Relaxed structures from a DFT study of Co on Ge's site in Ge4Se3S (P-1)

They can include metastable forms and reference structures, such as a clean host or a free molecule. Learned potentials proposed many of the starting structures, and made any amorphous part.

A periodic cell (CoGe31S8Se24, atomic moments summing to 2.7 μB), relaxed in r2SCAN+rVV10 with forces of up to 0.13 eV/Å left:
64
Lattice="-11.7588 0.0165 -0.0215 3.5389 -2.9523 -10.8487 -3.7098 -11.5476 0.0072" pbc="T T T"
Ge -5.865 -13.443 -9.537
Ge -6.979 -7.686 -9.535
Ge -4.513 -4.821 -9.454
Ge -11.786 -13.221 -9.385
Ge -3.426 -10.6 -9.35
Ge -1.038 -7.674 -9.431
Ge 1.382 -4.761 -9.393
Se -8.362 -13.834 -9.257
Se -5.986 -10.915 -9.272
Ge -9.503 -10.566 -9.29
Se -9.481 -8.028 -9.175
Se -3.554 -8.05 -9.234
Se -7.036 -5.15 -9.237
Se -1.143 -5.107 -9.231
Se -2.492 -13.767 -9.15
Se -0.154 -10.855 -8.503
S -4.064 -5.16 -7.086
S -9.91 -5.104 -7.052
S -8.794 -10.959 -7.02
S -3.223 -10.899 -6.953
Se -6.518 -8.035 -7.041
Se -7.567 -2.285 -6.984
Se -1.779 -2.234 -7.03
Se -0.675 -7.807 -6.911
Ge -6.412 -10.589 -6.765
Ge -4.014 -7.576 -6.761
Ge -5.039 -1.835 -6.758
Ge -3.001 -13.292 -6.652
Ge -9.912 -7.503 -6.676
Ge -7.508 -4.8 -6.735
Ge -1.681 -4.772 -6.732
Co -1.168 -10.107 -6.338
Ge -1.982 -6.916 -4.255
Ge -4.379 -9.794 -4.227
Ge -10.189 -9.729 -4.177
Ge -7.914 -6.919 -4.154
Ge 0.439 -3.933 -4.152
Ge -8.947 -1.147 -4.219
Ge -5.448 -3.957 -4.128
Ge -3.124 -1.184 -4.144
S -1.903 -9.425 -4.048
Se -10.152 -12.268 -3.834
Se -4.314 -12.304 -3.819
S -7.832 -9.339 -3.811
Se -11.259 -6.455 -3.847
Se -5.407 -6.497 -3.837
S -3.06 -3.593 -3.79
S -8.926 -3.535 -3.845
Se -4.818 -9.385 -1.689
Se -10.742 -9.349 -1.697
Se -2.45 -6.515 -1.682
Se -8.365 -6.422 -1.65
Se -11.842 -3.583 -1.662
Se -9.417 -0.684 -1.716
Ge -13.251 -9.706 -1.59
Se -5.968 -3.585 -1.639
Se -3.532 -0.682 -1.641
Ge -8.494 -3.886 -1.456
Ge -7.346 -9.698 -1.436
Ge -4.942 -6.864 -1.357
Ge -2.598 -3.978 -1.422
Ge -10.857 -6.82 -1.335
Ge -6.036 -1.053 -1.326
Ge -0.155 -1.067 -1.315

A periodic cell (CoGe31S8Se24, charge +1), relaxed in r2SCAN+rVV10 with forces of up to 0.14 eV/Å left:
64
Lattice="-11.7588 0.0165 -0.0215 3.5389 -2.9523 -10.8487 -3.7098 -11.5476 0.0072" pbc="T T T"
Ge -1.047 -7.739 -9.452
Ge -6.94 -7.608 -9.525
Ge -11.781 -13.415 -9.388
Ge -5.822 -13.439 -9.44
Ge -9.348 -10.603 -9.387
Ge -3.465 -10.554 -9.436
Ge -4.482 -4.785 -9.375
Ge 1.388 -4.8 -9.358
Se -5.974 -10.91 -9.192
Se -9.442 -8.055 -9.202
Se -3.563 -8.029 -9.19
Se -8.326 -13.812 -9.109
Se -1.112 -5.206 -9.137
Se -7.007 -5.084 -9.148
Se -2.457 -13.827 -8.917
Se -0.102 -10.952 -8.94
S -8.848 -10.89 -7.035
S -3.091 -10.856 -6.999
Se -6.52 -7.979 -7.029
S -9.943 -5.235 -7.037
S -4.016 -5.132 -7.02
Se -0.651 -8.127 -6.908
Se -7.591 -2.254 -6.874
Se -1.64 -2.217 -6.915
Ge -6.469 -10.503 -6.693
Ge -9.869 -7.653 -6.689
Ge -3.999 -7.541 -6.693
Ge -8.742 -13.287 -6.569
Ge -7.58 -4.843 -6.594
Ge -1.621 -4.778 -6.645
Ge -2.899 -13.172 -6.45
Ge -0.783 -10.631 -6.488
Co -8.703 -1.394 -4.889
Ge -11.252 -3.95 -4.254
Ge -10.251 -9.748 -4.198
Ge -7.911 -6.92 -4.17
Ge -4.507 -9.627 -4.071
Ge -2.079 -6.827 -4.131
Ge -5.457 -3.944 -4.099
S -8.843 -3.516 -4.062
Ge -3.252 -1.122 -4.073
Se -10.22 -12.335 -4.048
Se -4.475 -12.202 -3.898
S -2.091 -9.231 -3.875
Se -11.285 -6.469 -3.873
S -7.886 -9.341 -3.809
Se -5.394 -6.493 -3.801
S -3.087 -3.533 -3.754
Se -9.384 -0.725 -2.611
Se -11.786 -3.57 -1.759
Ge -13.286 -9.904 -1.688
Se -10.796 -9.373 -1.722
Se -8.409 -6.353 -1.701
Se -4.937 -9.357 -1.552
Se -2.491 -6.428 -1.617
Ge -8.523 -3.777 -1.611
Se -5.984 -3.559 -1.627
Ge 0.064 -1.058 -1.577
Se -3.685 -0.626 -1.599
Ge -6.23 -1.036 -1.479
Ge -7.488 -9.645 -1.425
Ge -10.889 -6.81 -1.378
Ge -2.564 -3.879 -1.404
Ge -5.001 -6.813 -1.302

A periodic cell (CoGe31S8Se24, charge +1, atomic moments summing to 2 μB), relaxed in r2SCAN+rVV10 with forces of up to 0.11 eV/Å left:
64
Lattice="-11.7588 0.0165 -0.0215 3.5389 -2.9523 -10.8487 -3.7098 -11.5476 0.0072" pbc="T T T"
Ge -5.934 -13.413 -9.492
Ge -1.1 -7.672 -9.498
Ge -6.98 -7.61 -9.52
Ge -11.819 -13.385 -9.421
Ge -9.353 -10.563 -9.431
Ge -3.474 -10.553 -9.426
Ge -4.528 -4.773 -9.406
Ge 1.352 -4.789 -9.413
Se -8.442 -13.794 -9.208
Se -6.001 -10.884 -9.215
Se -9.476 -8.022 -9.248
Se -3.607 -8.018 -9.216
Se -7.046 -5.073 -9.223
Se -1.162 -5.139 -9.2
Se -2.538 -13.795 -9.149
Se -0.119 -10.885 -9.125
S -8.894 -10.883 -7.058
S -9.968 -5.155 -7.056
S -3.067 -10.895 -7.038
Se -6.559 -7.957 -7.017
Se -0.683 -7.983 -6.98
S -4.088 -5.131 -7.041
Se -1.794 -2.204 -6.982
Se -7.679 -2.184 -6.826
Ge -8.815 -13.282 -6.676
Ge -3.008 -13.302 -6.664
Ge -6.501 -10.504 -6.721
Ge -9.909 -7.577 -6.732
Ge -4.032 -7.548 -6.717
Ge -7.6 -4.785 -6.688
Ge -1.701 -4.753 -6.715
Ge -0.692 -10.503 -6.644
Co -8.49 -1.574 -4.421
Ge -10.173 -9.749 -4.182
Ge -11.263 -4.002 -4.221
Ge -4.427 -9.678 -4.089
Ge -7.914 -6.913 -4.099
Ge -2.08 -6.865 -4.116
Ge -5.436 -3.938 -4.091
Ge -3.166 -1.106 -4.057
Se -9.999 -12.278 -3.897
Se -4.356 -12.235 -3.903
S -2.03 -9.266 -3.853
Se -11.3 -6.523 -3.874
S -8.872 -3.757 -3.899
S -7.816 -9.335 -3.779
Se -5.398 -6.483 -3.809
S -3.064 -3.53 -3.778
Se -9.369 -0.717 -2.285
Se -10.78 -9.368 -1.692
Se -11.805 -3.568 -1.721
Ge -13.259 -9.829 -1.593
Se -4.882 -9.344 -1.572
Se -8.361 -6.464 -1.593
Se -2.477 -6.451 -1.606
Se -5.977 -3.571 -1.607
Se -3.521 -0.679 -1.553
Ge -8.512 -3.911 -1.513
Ge -0.001 -1.065 -1.497
Ge -7.402 -9.683 -1.391
Ge -10.866 -6.835 -1.366
Ge -2.572 -3.898 -1.41
Ge -6.061 -1.041 -1.383
Ge -4.981 -6.81 -1.297

A periodic cell (CoGe31S8Se24, charge +1, atomic moments summing to 3.5 μB), relaxed in r2SCAN+rVV10 with forces of up to 0.13 eV/Å left:
64
Lattice="-11.7588 0.0165 -0.0215 3.5389 -2.9523 -10.8487 -3.7098 -11.5476 0.0072" pbc="T T T"
Ge -5.935 -13.402 -9.525
Ge -1.096 -7.664 -9.511
Ge -6.978 -7.621 -9.519
Ge -11.793 -13.399 -9.373
Ge -9.348 -10.563 -9.41
Ge -3.487 -10.546 -9.447
Ge -4.545 -4.765 -9.415
Ge 1.356 -4.79 -9.408
Se -8.439 -13.78 -9.184
Se -2.515 -13.804 -9.156
Se -6.013 -10.879 -9.218
Se -9.474 -8.021 -9.23
Se -3.602 -8.009 -9.229
Se -7.072 -5.078 -9.225
Se -1.163 -5.133 -9.217
Se -0.104 -10.899 -9.115
S -3.065 -10.87 -7.057
S -9.962 -5.16 -7.058
S -8.884 -10.879 -7.039
Se -6.56 -7.958 -7.011
Se -0.689 -7.998 -6.991
S -4.078 -5.121 -7.048
Se -1.775 -2.207 -7.008
Se -7.667 -2.197 -6.825
Ge -3.007 -13.276 -6.664
Ge -6.494 -10.505 -6.716
Ge -9.914 -7.576 -6.712
Ge -4.036 -7.536 -6.73
Ge -7.59 -4.794 -6.687
Ge -1.687 -4.755 -6.72
Ge -8.809 -13.278 -6.641
Ge -0.699 -10.511 -6.623
Co -8.541 -1.563 -4.398
Ge -10.182 -9.751 -4.167
Ge -11.275 -4.008 -4.235
Ge -6.871 -12.647 -4.079
Ge -4.422 -9.669 -4.093
Ge -7.907 -6.913 -4.095
Ge -2.066 -6.89 -4.12
Ge -5.458 -3.922 -4.096
Se -10.024 -12.268 -3.897
Se -4.35 -12.224 -3.889
Se -11.289 -6.532 -3.868
S -8.891 -3.775 -3.898
S -7.814 -9.329 -3.792
S -2.023 -9.289 -3.842
Se -5.382 -6.469 -3.84
S -3.083 -3.534 -3.793
Se -9.386 -0.718 -2.208
Se -10.76 -9.387 -1.675
Se -11.811 -3.578 -1.733
Ge -13.263 -9.821 -1.56
Se -4.873 -9.345 -1.579
Se -8.362 -6.49 -1.589
Se -2.479 -6.43 -1.619
Se -5.973 -3.571 -1.616
Se -3.517 -0.677 -1.577
Ge -8.51 -3.926 -1.51
Ge -0.028 -1.074 -1.471
Ge -7.399 -9.681 -1.409
Ge -10.868 -6.862 -1.363
Ge -2.57 -3.881 -1.439
Ge -6.06 -1.027 -1.384
Ge -4.976 -6.803 -1.334

A periodic cell (CoGe31S8Se24, charge -1, atomic moments summing to 2 μB), relaxed in r2SCAN+rVV10 with forces of up to 0.14 eV/Å left:
64
Lattice="-11.7588 0.0165 -0.0215 3.5389 -2.9523 -10.8487 -3.7098 -11.5476 0.0072" pbc="T T T"
Ge -6.951 -7.649 -9.544
Ge -5.811 -13.463 -9.448
Ge -11.746 -13.431 -9.44
Ge -9.353 -10.598 -9.407
Ge -3.456 -10.556 -9.441
Ge -1.055 -7.714 -9.446
Ge -4.483 -4.798 -9.411
Ge 1.391 -4.784 -9.386
Se -8.323 -13.82 -9.158
Se -5.967 -10.93 -9.219
Se -9.454 -8.052 -9.219
Se -3.571 -8.02 -9.21
Se -1.119 -5.179 -9.166
Se -7.011 -5.122 -9.216
Se -2.444 -13.813 -8.991
Se -0.096 -10.95 -8.991
S -9.935 -5.203 -7.05
S -8.842 -10.914 -7.048
S -3.103 -10.852 -7.04
Se -6.52 -7.994 -7.038
S -4.04 -5.148 -7.039
Se -0.657 -8.08 -6.924
Se -7.557 -2.282 -6.931
Se -1.66 -2.215 -6.928
Ge -6.459 -10.531 -6.723
Ge -9.88 -7.623 -6.695
Ge -4.003 -7.554 -6.704
Ge -7.554 -4.836 -6.67
Ge -1.638 -4.77 -6.671
Ge -8.745 -13.318 -6.621
Ge -2.874 -13.196 -6.477
Ge -0.764 -10.627 -6.496
Co -8.75 -1.378 -4.909
Ge -10.193 -9.787 -4.174
Ge -11.23 -3.981 -4.22
Ge -6.963 -12.611 -4.077
Ge -4.466 -9.651 -4.06
Ge -7.94 -6.898 -4.119
Ge -2.093 -6.856 -4.11
Ge -5.474 -3.905 -4.093
Se -10.154 -12.285 -3.972
S -8.901 -3.641 -3.999
Se -11.316 -6.518 -3.862
Se -4.448 -12.19 -3.844
S -7.82 -9.314 -3.79
S -2.067 -9.239 -3.803
Se -5.422 -6.459 -3.817
S -3.104 -3.492 -3.769
Se -9.438 -0.698 -2.4
Se -10.776 -9.398 -1.702
Se -11.829 -3.547 -1.738
Ge -13.284 -9.887 -1.55
Se -4.917 -9.304 -1.561
Se -8.392 -6.417 -1.64
Se -2.506 -6.401 -1.607
Ge -8.587 -3.828 -1.63
Se -6.042 -3.538 -1.649
Se -3.629 -0.629 -1.59
Ge -6.191 -0.993 -1.475
Ge 0.001 -1.027 -1.457
Ge -7.452 -9.646 -1.407
Ge -10.877 -6.864 -1.374
Ge -2.592 -3.851 -1.422
Ge -5.006 -6.773 -1.315

A periodic cell (CoGe31S8Se24, charge -3), relaxed in r2SCAN+rVV10 with forces of up to 0.11 eV/Å left:
64
Lattice="-11.7588 0.0165 -0.0215 3.5389 -2.9523 -10.8487 -3.7098 -11.5476 0.0072" pbc="T T T"
Ge -5.885 -13.471 -9.482
Ge -6.973 -7.692 -9.509
Ge -11.831 -13.383 -9.365
Ge -9.391 -10.649 -9.378
Ge -1.021 -7.578 -9.395
Ge -4.563 -4.853 -9.44
Ge 1.326 -4.631 -9.426
Se -8.465 -13.863 -9.316
Se -5.869 -10.909 -9.259
Se -1.198 -5.01 -9.264
Ge -3.277 -10.643 -9.206
Se -9.458 -8.089 -9.201
Se -3.525 -8.046 -9.216
Se -7.083 -5.159 -9.234
Se -2.519 -13.743 -8.93
Se -0.054 -10.956 -8.787
S -8.717 -11.012 -7.064
S -4.098 -5.173 -7.085
S -9.954 -5.133 -7.076
Se -6.483 -8.048 -7.03
Se -0.688 -7.834 -6.961
Se -1.945 -2.178 -7.029
Se -7.572 -2.299 -6.865
S -3.041 -10.805 -6.832
Ge -6.336 -10.609 -6.785
Ge -3.968 -7.583 -6.756
Ge -1.717 -4.664 -6.758
Ge -4.838 -1.877 -6.774
Ge -10.009 -7.533 -6.712
Ge -7.603 -4.836 -6.68
Ge -2.671 -13.151 -6.01
Ge -12.432 -10.871 -5.986
Co -8.698 -1.413 -4.965
Ge -11.22 -3.998 -4.297
Ge -10.115 -9.802 -4.243
Ge -2.048 -6.841 -4.201
Ge -7.061 -12.599 -4.088
Ge -4.462 -9.624 -4.111
Ge -7.915 -6.909 -4.133
Ge -5.532 -3.891 -4.106
S -8.882 -3.67 -3.991
Se -10.053 -12.315 -3.945
Se -4.467 -12.165 -3.879
S -2.049 -9.227 -3.851
Se -11.29 -6.539 -3.87
S -7.741 -9.32 -3.764
Se -5.414 -6.44 -3.792
S -3.161 -3.472 -3.78
Se -9.344 -0.74 -2.64
Se -10.751 -9.398 -1.754
Se -11.826 -3.537 -1.785
Ge -13.238 -9.95 -1.653
Se -2.481 -6.371 -1.656
Se -4.849 -9.303 -1.562
Se -8.389 -6.436 -1.634
Ge -8.58 -3.85 -1.622
Se -6.032 -3.544 -1.637
Ge 0.098 -1.026 -1.57
Se -3.578 -0.608 -1.58
Ge -7.379 -9.622 -1.372
Ge -10.877 -6.877 -1.368
Ge -2.586 -3.826 -1.435
Ge -6.155 -0.988 -1.438
Ge -4.963 -6.769 -1.29

A periodic cell (CoGe31S8Se24, charge -3, atomic moments summing to 1.9 μB), relaxed in r2SCAN+rVV10 with forces of up to 0.19 eV/Å left:
64
Lattice="-11.7588 0.0165 -0.0215 3.5389 -2.9523 -10.8487 -3.7098 -11.5476 0.0072" pbc="T T T"
Ge -5.827 -13.494 -9.471
Ge -11.76 -13.385 -9.466
Ge -6.971 -7.742 -9.535
Ge -4.511 -4.841 -9.482
Ge -9.402 -10.629 -9.382
Ge -1.017 -7.556 -9.42
Ge 1.352 -4.618 -9.386
Se -8.394 -13.857 -9.318
Se -5.889 -10.925 -9.257
Ge -3.332 -10.592 -9.292
Se -7.032 -5.204 -9.285
Se -1.175 -4.986 -9.267
Se -9.468 -8.071 -9.213
Se -3.532 -8.025 -9.23
Se -2.449 -13.687 -8.94
Se -0.064 -10.984 -8.807
S -8.751 -11.016 -7.07
S -4.102 -5.171 -7.101
S -9.92 -5.098 -7.075
Se -6.495 -8.057 -7.044
Se -0.677 -7.8 -6.993
Se -7.467 -2.382 -7.006
Se -1.868 -2.18 -7.009
S -3.082 -10.773 -6.881
Ge -6.382 -10.608 -6.78
Ge -3.986 -7.571 -6.756
Ge -7.513 -4.876 -6.773
Ge -1.7 -4.685 -6.767
Ge -4.873 -1.902 -6.776
Ge -10.001 -7.507 -6.717
Ge -2.715 -13.02 -6.257
Ge -12.524 -10.851 -6.021
Co -8.764 -1.466 -4.925
Ge -10.211 -9.762 -4.237
Ge -2.078 -6.907 -4.174
Ge -11.24 -3.97 -4.249
Ge -6.951 -12.628 -4.121
Ge -4.468 -9.667 -4.094
Ge -7.947 -6.91 -4.136
Ge -5.495 -3.909 -4.121
Se -10.183 -12.266 -3.984
S -8.896 -3.671 -3.957
Se -11.32 -6.523 -3.878
Se -4.426 -12.206 -3.827
S -7.791 -9.319 -3.803
S -2.057 -9.299 -3.807
Se -5.435 -6.453 -3.807
S -3.118 -3.505 -3.774
Se -9.458 -0.706 -2.162
Se -10.796 -9.39 -1.72
Se -11.843 -3.554 -1.737
Se -6.058 -3.524 -1.67
Se -4.901 -9.31 -1.576
Se -8.398 -6.459 -1.634
Se -2.507 -6.418 -1.632
Ge -8.595 -3.875 -1.603
Se -3.633 -0.632 -1.641
Ge -13.292 -9.854 -1.475
Ge -6.209 -0.97 -1.494
Ge -7.448 -9.651 -1.429
Ge -10.893 -6.872 -1.374
Ge -2.6 -3.873 -1.418
Ge -0.052 -1.039 -1.375
Ge -4.997 -6.782 -1.3

A periodic cell (CoGe31S8Se24, charge -2, atomic moments summing to 1.3 μB), relaxed in r2SCAN+rVV10 with forces of up to 0.13 eV/Å left:
64
Lattice="-11.7588 0.0165 -0.0215 3.5389 -2.9523 -10.8487 -3.7098 -11.5476 0.0072" pbc="T T T"
Ge -5.856 -13.514 -9.479
Ge -6.969 -7.677 -9.532
Ge -4.556 -4.842 -9.468
Ge -11.821 -13.446 -9.418
Ge -9.368 -10.632 -9.392
Ge -1.026 -7.688 -9.406
Ge 1.348 -4.692 -9.381
Se -8.421 -13.855 -9.312
Ge -3.383 -10.624 -9.349
Se -5.917 -10.951 -9.25
Se -9.455 -8.083 -9.213
Se -3.536 -8.062 -9.225
Se -7.072 -5.153 -9.228
Se -1.161 -5.143 -9.195
Se -2.483 -13.783 -8.871
Se -0.094 -10.967 -8.925
S -8.774 -11.006 -7.066
S -4.129 -5.175 -7.093
Se -6.502 -8.036 -7.04
S -9.96 -5.195 -7.048
Se -1.872 -2.205 -7.008
S -3.083 -10.809 -6.933
Se -0.639 -8.037 -6.91
Se -7.506 -2.29 -6.938
Ge -6.406 -10.586 -6.769
Ge -4.884 -1.889 -6.779
Ge -9.901 -7.6 -6.693
Ge -4 -7.568 -6.746
Ge -7.586 -4.82 -6.665
Ge -1.745 -4.677 -6.716
Ge -12.549 -10.676 -6.405
Ge -2.727 -13.105 -6.072
Co -12.357 -12.804 -4.936
Ge -10.124 -9.808 -4.175
Ge -2.067 -6.847 -4.158
Ge -11.228 -3.972 -4.249
Ge -6.989 -12.602 -4.101
Ge -4.421 -9.639 -4.085
Ge -7.922 -6.897 -4.126
Ge -5.497 -3.896 -4.096
S -8.899 -3.6 -4.012
Se -10.047 -12.295 -3.916
Se -4.411 -12.187 -3.866
Se -11.297 -6.511 -3.877
S -7.768 -9.305 -3.766
S -2.028 -9.227 -3.815
Se -5.415 -6.453 -3.806
S -3.125 -3.474 -3.777
Se -9.37 -0.674 -2.398
Se -11.83 -3.528 -1.759
Se -10.746 -9.376 -1.716
Se -4.86 -9.299 -1.573
Se -8.381 -6.399 -1.648
Se -2.486 -6.383 -1.627
Ge -8.589 -3.811 -1.648
Se -6.038 -3.538 -1.64
Se -3.546 -0.629 -1.585
Ge -13.248 -9.865 -1.545
Ge 0.047 -1.011 -1.474
Ge -7.385 -9.65 -1.379
Ge -10.86 -6.846 -1.382
Ge -2.595 -3.835 -1.425
Ge -6.12 -0.986 -1.419
Ge -4.971 -6.766 -1.307

A periodic cell (CoGe31S8Se24, charge -2, atomic moments summing to 2.6 μB), relaxed in r2SCAN+rVV10 with forces of up to 0.15 eV/Å left:
64
Lattice="-11.7588 0.0165 -0.0215 3.5389 -2.9523 -10.8487 -3.7098 -11.5476 0.0072" pbc="T T T"
Ge -6.957 -7.707 -9.539
Ge -5.802 -13.497 -9.45
Ge -11.751 -13.414 -9.445
Ge -9.405 -10.609 -9.372
Ge -3.401 -10.583 -9.37
Ge -1.017 -7.643 -9.4
Ge -4.514 -4.837 -9.45
Ge 1.364 -4.696 -9.365
Se -8.353 -13.848 -9.282
Se -5.932 -10.94 -9.243
Se -9.454 -8.061 -9.202
Se -3.542 -8.03 -9.222
Se -7.039 -5.178 -9.249
Se -1.158 -5.081 -9.221
Se -2.438 -13.748 -8.914
Se -0.108 -10.981 -8.847
S -8.787 -10.988 -7.061
S -4.078 -5.166 -7.079
S -9.92 -5.148 -7.052
Se -6.517 -8.04 -7.041
Se -7.466 -2.343 -6.985
Se -1.794 -2.217 -6.975
S -3.133 -10.802 -6.947
Se -0.669 -7.945 -6.933
Ge -6.418 -10.585 -6.751
Ge -4.914 -1.872 -6.751
Ge -9.963 -7.561 -6.692
Ge -4.001 -7.569 -6.742
Ge -7.521 -4.855 -6.713
Ge -1.679 -4.725 -6.717
Ge -2.772 -13.089 -6.322
Ge -12.606 -10.777 -6.283
Co -8.737 -1.357 -4.89
Ge -11.254 -3.957 -4.254
Ge -10.203 -9.789 -4.206
Ge -7.94 -6.893 -4.152
Ge -2.072 -6.883 -4.177
Ge -6.948 -12.625 -4.099
Ge -4.469 -9.654 -4.085
Ge -5.495 -3.903 -4.112
Se -10.146 -12.285 -3.962
S -8.915 -3.613 -4.007
Se -11.308 -6.498 -3.876
Se -4.42 -12.194 -3.84
S -7.833 -9.305 -3.802
S -2.07 -9.27 -3.823
Se -5.42 -6.455 -3.815
S -3.122 -3.505 -3.762
Se -9.431 -0.686 -2.261
Se -10.769 -9.383 -1.716
Se -8.407 -6.418 -1.658
Se -11.83 -3.561 -1.74
Se -6.038 -3.524 -1.659
Se -4.903 -9.311 -1.571
Se -2.506 -6.398 -1.642
Ge -8.587 -3.825 -1.639
Se -3.613 -0.631 -1.6
Ge -13.277 -9.846 -1.529
Ge -6.186 -0.976 -1.465
Ge -7.447 -9.654 -1.425
Ge -10.891 -6.854 -1.382
Ge -2.591 -3.86 -1.413
Ge -0.019 -1.041 -1.421
Ge -4.996 -6.776 -1.316

A periodic cell (CoGe31S8Se24, atomic moments summing to 1.1 μB), relaxed in r2SCAN+rVV10 with forces of up to 0.29 eV/Å left:
64
Lattice="-11.7588 0.0165 -0.0215 3.5389 -2.9523 -10.8487 -3.7098 -11.5476 0.0072" pbc="T T T"
Ge -5.86 -13.446 -9.455
Ge -1.064 -7.702 -9.468
Ge -6.949 -7.619 -9.53
Ge -11.777 -13.415 -9.379
Ge -9.348 -10.594 -9.409
Ge -3.465 -10.556 -9.45
Ge -4.495 -4.786 -9.395
Ge 1.395 -4.788 -9.39
Se -5.98 -10.914 -9.219
Se -9.45 -8.048 -9.227
Se -3.578 -8.024 -9.211
Se -1.117 -5.166 -9.184
Se -7.009 -5.094 -9.168
Se -8.364 -13.815 -9.127
Se -2.472 -13.811 -9.014
Se -0.104 -10.932 -9.02
S -8.853 -10.893 -7.045
S -3.092 -10.865 -7.042
Se -6.522 -7.98 -7.03
S -9.952 -5.2 -7.049
S -4.04 -5.149 -7.035
Se -0.664 -8.05 -6.943
Se -1.694 -2.216 -6.941
Se -7.609 -2.241 -6.831
Ge -6.465 -10.514 -6.724
Ge -9.884 -7.62 -6.711
Ge -4 -7.553 -6.709
Ge -1.639 -4.776 -6.69
Ge -8.761 -13.284 -6.585
Ge -7.589 -4.826 -6.621
Ge -2.931 -13.22 -6.516
Ge -0.751 -10.569 -6.541
Co -8.66 -1.435 -4.765
Ge -10.203 -9.761 -4.181
Ge -11.24 -3.983 -4.219
Ge -6.944 -12.638 -4.066
Ge -4.475 -9.647 -4.072
Ge -7.935 -6.904 -4.125
Ge -2.093 -6.84 -4.11
Ge -5.453 -3.93 -4.093
Se -10.118 -12.28 -3.973
S -8.889 -3.659 -3.988
Se -4.427 -12.203 -3.895
S -2.067 -9.242 -3.853
Se -11.309 -6.505 -3.863
S -7.843 -9.326 -3.788
Se -5.419 -6.479 -3.81
S -3.082 -3.512 -3.767
Se -9.362 -0.746 -2.472
Se -10.794 -9.38 -1.702
Se -11.824 -3.56 -1.728
Ge -13.278 -9.907 -1.637
Se -4.916 -9.329 -1.564
Se -8.391 -6.416 -1.644
Se -2.497 -6.426 -1.603
Ge -8.566 -3.841 -1.596
Se -6.024 -3.546 -1.644
Se -3.607 -0.642 -1.584
Ge -6.164 -1.014 -1.455
Ge 0.052 -1.049 -1.539
Ge -7.449 -9.659 -1.404
Ge -10.882 -6.837 -1.369
Ge -2.592 -3.871 -1.409
Ge -5.002 -6.795 -1.306

A periodic cell (CoGe31S8Se24, atomic moments summing to 2.7 μB), relaxed in r2SCAN+rVV10 with forces of up to 0.14 eV/Å left:
64
Lattice="-11.7588 0.0165 -0.0215 3.5389 -2.9523 -10.8487 -3.7098 -11.5476 0.0072" pbc="T T T"
Ge -5.901 -13.405 -9.497
Ge -1.08 -7.659 -9.508
Ge -6.954 -7.619 -9.545
Ge -11.795 -13.389 -9.422
Ge -9.344 -10.561 -9.435
Ge -3.469 -10.542 -9.426
Ge -4.515 -4.76 -9.41
Ge 1.356 -4.779 -9.416
Se -8.407 -13.781 -9.175
Se -5.992 -10.883 -9.204
Se -9.452 -8.021 -9.238
Se -3.582 -8.006 -9.208
Se -7.043 -5.08 -9.232
Se -1.157 -5.13 -9.198
Se -2.517 -13.795 -9.128
Se -0.108 -10.889 -9.12
S -8.87 -10.879 -7.059
S -9.937 -5.173 -7.071
S -3.045 -10.872 -7.042
Se -0.669 -8.001 -6.99
Se -6.547 -7.949 -7.03
S -4.055 -5.124 -7.045
Se -1.75 -2.195 -6.986
Se -7.652 -2.199 -6.857
Ge -6.488 -10.486 -6.704
Ge -9.889 -7.585 -6.725
Ge -4.024 -7.536 -6.704
Ge -7.568 -4.792 -6.705
Ge -1.67 -4.745 -6.694
Ge -8.8 -13.274 -6.634
Ge -2.983 -13.272 -6.635
Ge -0.669 -10.51 -6.638
Co -8.546 -1.578 -4.451
Ge -10.204 -9.757 -4.179
Ge -11.281 -4.015 -4.221
Ge -6.896 -12.646 -4.083
Ge -4.451 -9.673 -4.095
Ge -7.929 -6.914 -4.105
Ge -2.084 -6.891 -4.112
Ge -5.46 -3.93 -4.105
Se -10.039 -12.273 -3.907
Se -4.38 -12.222 -3.872
Se -11.309 -6.53 -3.855
S -8.896 -3.776 -3.909
S -7.841 -9.328 -3.78
S -2.051 -9.285 -3.831
Se -5.406 -6.473 -3.816
S -3.087 -3.534 -3.771
Se -9.401 -0.729 -2.269
Se -10.772 -9.393 -1.687
Se -11.821 -3.588 -1.725
Ge -13.267 -9.846 -1.566
Se -4.899 -9.334 -1.582
Se -8.377 -6.488 -1.603
Se -2.496 -6.43 -1.616
Se -5.992 -3.565 -1.63
Se -3.547 -0.668 -1.579
Ge -8.528 -3.921 -1.518
Ge -0.028 -1.082 -1.466
Ge -7.421 -9.686 -1.4
Ge -10.881 -6.865 -1.351
Ge -2.586 -3.885 -1.415
Ge -6.089 -1.026 -1.393
Ge -4.998 -6.802 -1.314
